Ge(111) with one Cl bonded to every outermost Ge atom, etch step (*Ge)3GeCl + H(g) → (*Ge)2GeHCl + *Ge• (H• breaking the Ge-Ge back bond), 1.25 nm² surface cell by RPBE//r2SCAN+rVV10 (remark: not checked against measurements) → adsorption energy before reaction (negative if bound) 0.05 eV
gaseous SnH2Cl, name: chlorodihydridotin by ωB97X-D3(BJ) → vibrational zero-point energy 0.369 eV
polar orthorhombic (Pca21) ZrO2 with Ti on 6.25% of the cation sites, in-plane lattice fixed to the polar phase's (111) plane at +1% biaxial strain, most stable orientation of this phase, one Zr30Ti2O64 special quasirandom structure by r2SCAN+rVV10 → volume per cation site 34.01 Å³, average in-plane stress (positive = tensile, negative = compressive) 2.6 GPa
β-Si3N4(0001) with 6.0 NH2 and 6.0 NH per nm², reaction N-AlCl2* + NH3 → N-AlCl(NH2)* + HCl (co-reactant's ligand exchange; following N-H* + AlCl3 → N-AlCl2* + HCl; the grafted Al is bonded to one N and two NH2 of the surface), 1.50 nm² cell by HSE06-D3(BJ)//r2SCAN+rVV10 (remark: not checked against measurements) → adsorption energy before reaction (negative if bound) -0.43 eV, energy of reaction between isolated reactants and isolated products 1.28 eV, reaction energy ΔE, separated reactants → separated products, at the most favorable site found 0.97 eV, E(adsorbed products) − E(separated reactants), before desorption -0.16 eV, desorption energy of the gas-phase product 1.44 eV
orthorhombic dinickel silicide (No. 62), isolated 0.35 nm thick (001) slab, [100] transport at 300 K, 6 atomic layers, two Ni-terminated surfaces with an as-cut outer Ni–Si interlayer distance of 0.64 Å by PBEsol on rescaled r2SCAN geometries (remark: not checked against measurements) → width-normalized ballistic conductance 3.09 G₀/nm, Sharvin conductance per unit area 0.683 ×10¹⁵ S/m², (G_bal/A)/(G_bal/A)_bulk 0.997, ratio of electrical conductivity to that of the bulk for a common constant relaxation time 0.780
amorphous Ga2O3, O atom (bonded to 3 Ga; 2.97 Å from the defect) at interstitial H (charge -1; as a hydroxyl; nearest metals Ga at 2.3 Å, Ga at 2.5 Å, Ga at 2.6 Å, Ga at 2.9 Å and Ga at 3.2 Å) by HSE06 on r2SCAN geometries (remark: such values missed their lab check; a learned potential made the glass; metals trap two of the electrons, and in HSE06 such forms are almost never as stable as charge +1; includes a lasting rearrangement of the glass; the sign means little, as η is near 1) → ¹⁷O quadrupolar coupling constant C_Q -5.22 MHz
Mg-doped wurtzite ZnO (50% of cations replaced), dopants in full columns along [0001], σ = 0, Zn24Mg24O48 cell, uniform +P → layered hexagonal → −P switching by r2SCAN+rVV10 (remark: this method missed its lab check; real films switch at far lower fields) → intrinsic switching field from the maximum slope of the energy path, forward 10.5 MV/cm, intrinsic coercive field from max. dE/dP along the path, backward switching 10.5 MV/cm
wurtzite Al0.67Sc0.33N doped with 8.33% Y on the cation sites, (0001) layer under equibiaxial strain of -3%, one Al28Sc16Y4N48 special quasi-random cell, domain-wall-free polarity inversion through the h-BN-like layered structure by DFT-LDA → half the switched polarization along c 120.5 μC cm⁻²
amorphous In-Ga-Zn-O (In:Ga:Zn = 10:1:1), In atom (bonded to 5 O; 3.51 Å from the defect) (the lower in coupling of 2 such) at interstitial H (charge +1; as a hydroxyl; nearest metals In at 2.5 Å, In at 2.7 Å, Zn at 2.7 Å, In at 2.9 Å and In at 3.1 Å) by LAK on r2SCAN geometries (remark: such values missed their lab check, which had only other elements; a learned potential made the glass) → indium-115 quadrupolar coupling C_Q -242 MHz
L12 MgAg3 by r2SCAN + Boltzmann transport (remark: this method missed its lab check) → ρph(295 K) 3.01 μΩ·cm, ρph(373 K) 3.84 μΩ·cm, ρph(673 K) 7.04 μΩ·cm
dissociation of adsorbed CHNH into adsorbed CH and NH on the Al-terminated Al3Ta(110) surface by harmonic transition-state theory on optB88-vdW//rev-vdW-DF2 (remark: the same calculation in rev-vdW-DF2 missed its lab check on barriers) → decadic logarithm of the forward rate coefficient in s⁻¹ at 200 °C 5.0, decadic logarithm of the forward rate coefficient in s⁻¹ at 300 °C 6.4, decadic logarithm of the forward rate coefficient in s⁻¹ at 400 °C 7.3, log10 of the site-normalized backward rate constant in s⁻¹ at unit coverages, 300 °C -2.5
amorphous SiO2 (densified), one CO molecule, in the ring of 7 Si and 7 O atoms forming one cell's bottleneck, centred 1.92 Å from the nearest atom of the undisturbed network, closest approach 2.35 Å (O to O) by r2SCAN+rVV10 (remark: not checked against measurements; the glass is a bond-switching model) → activation energy of permeability (peak of the lowest-barrier path across the glass, gas-phase reference) 2.32 eV, energy barrier for diffusion along the easiest path through the glass (highest point minus lowest-energy site) 2.10 eV, change in the permeation barrier due to zero-point motion 0.07 eV
[Cu(NH3)2(H2O)4]²⁺ complex in water, octahedral coordination, spin doublet by ωB97M-V/SMD//B3LYP-D4 with 12 explicit outer waters → net intrinsic atomic orbital charge of the outer-sphere water molecules 0.39 e
Ga,Ta-codoped polar orthorhombic Hf0.5Zr0.5O2 (Pca2₁) with 12.5% Ga and 12.5% Ta on the cation sites, cell and ions relaxed to zero stress, single Hf12Zr12Ga4Ta4O64 SQS cell by HSE (remark: not checked against measurements; the polar phase is strongly distorted) → mean optical dielectric constant 4.50
pre-reactive complex for the silylation reaction ScCl3 + Si2H6 → Sc(SiH3)Cl2 + SiH3Cl in the gas phase, spin singlet by PBE0-D3(BJ)//ωB97X-D3(BJ) (remark: not checked against measurements) → relative enthalpy at 298 K (vs. separated reactants) -48.9 kJ/mol
the gas-phase dissociation GaF2I⁺ → GaF2⁺ + I by ωB97M-V//ωB97X-D3(BJ) (remark: not checked against measurements) → dissociation energy at 0 K 1.79 eV
splitting of Si(CH3)(OH)2–OSi(OH)3 (a cluster mimicking low-k organosilica) at the Si–O bond by F⁻ in water, 3 additional explicit H₂O, etchant at 1 mol L⁻¹, associative reaction path by ωB97M-V/C-PCM//B3LYP-D4 (remark: this method missed its lab check; the change with temperature is unreliable) → log₁₀(k_TST/s⁻¹) per bond (80 °C, [etchant] = 1 M) 2.5
amorphous TiO2 network, reaction Ti-O + H2 → Ti-H + H-O of one molecule with one Ti-O bond, breaking one 1.87 Å bond, chosen for its low saddle-point energy, between an attacked Ti with 5 O ligands and a leaving O linking 3 Ti at 101° and 124° to the bond by r2SCAN+rVV10 (remark: not checked against measurements; a learned potential made the glass; other bonds change too; the search is unsure in glasses with a metal) → energy of the unreacted molecule adjacent to the bond vs. the isolated molecule and guest-free glass 0.69 eV
amorphous HfO2 with 6.7 OH per nm², reaction O-[C3H9Si]* + MoO2Cl2 → O-MoOCl2(O[C3H9Si])* at a full inhibitor layer of (dimethylamino)trimethylsilane (bound by SiMe3(NMe2) + H* → SiC3H9* + C2H7N; 2.5 per nm²), less one molecule per cell,, 1.19 nm² cell, gas at 10 Pa by transition-state theory on rev-vdW-DF2//r2SCAN+rVV10 (remark: not checked against measurements; one patch of a glass that a learned potential made; with estimated vibrations) → log10 of the site-normalized net reaction rate in s⁻¹ at 250 °C, with competing channels neglected -9.0, log10 of the site-normalized net reaction rate in s⁻¹ at 400 °C, with competing channels neglected -7.4, log10 of the site-normalized net reaction rate in s⁻¹ at 550 °C, with competing channels neglected -6.8
CoSi2(111) (bare, Si-Co-Si termination), F atom (in F5W; bonded to W, and to Si of the surface; one of 2 alike) of reacted WF6 (split into F5W (on Co and Si) and F (on Si)), at a coverage of 0.91/nm² by r2SCAN ΔSCF on r2SCAN+rVV10 geometries (remark: its lab check passed, but had no case like this; other products may be lower) → Fermi-referenced F 1s XPS binding energy calibrated to a single measured peak 685.43 eV
4H-carborundum, P-F pair (PSi–FC), 4H polytype, charge +1, spin 1/2, on the hexagonal site of Si and the quasi-cubic site of C, about C1 symmetry, nucleus: Si with 4 C at 1.88 to 1.91 Å, 3.09 Å from the atom with the most spin by DD-PBE0 on HSE06 geometries → spin density integrated over the atom's Voronoi cell 0.012 electrons
NH* + * → H* + N* on Al/Sc-terminated Al3Sc(111), with * a surface site by harmonic transition-state theory on optB88-vdW//rev-vdW-DF2 (remark: the same calculation in rev-vdW-DF2 missed its lab check on barriers) → decadic logarithm of the forward rate coefficient in s⁻¹ at 200 °C -3.5, decadic logarithm of the forward rate coefficient in s⁻¹ at 300 °C -0.6, decadic logarithm of the forward rate coefficient in s⁻¹ at 400 °C 1.5, log10 of the site-normalized backward rate constant in s⁻¹ at unit coverages, 300 °C 1.3
monoclinic Sc3RhC4 (scandium rhodium carbide) (No. 12), r2SCAN-optimized geometry with lattice parameters c < a < b by r2SCAN + Boltzmann transport with a constant mean free path (remark: this method missed its lab check; so anisotropic that a polycrystal's value can lie far from the mean) → 295 K Hall concentration (unsigned, from the mean Hall coefficient) 0.482 ×10²² cm⁻³, ratio of Hall mobility to mean free path (in nm) at 295 K 3.18 cm²/(V s)
(111)-oriented bixbyite Y2O3 with a clean surface, reaction Y* + Al(CH3)3(g) → [1 Al in Y's place]* + Y(CH3)3(g) at a top Y atom (originally bonded to 5 O), 1.94 nm² surface cell by rev-vdW-DF2//r2SCAN+rVV10 (remark: not checked against measurements) → reaction energy of the conversion 3.45 eV